DFT results

monoclinic BaSrVO4 (Cc) by r²SCAN+U → density 4.76 g cm⁻³, formation energy with respect to competing phases 42 meV per atom
orthorhombic TiWBe4B4 (Cmmm) by DFT (r2SCAN) → density 6.30 g cm⁻³, cohesive energy 5.64 eV atom⁻¹, DOS at EF 0.32 per eV per atom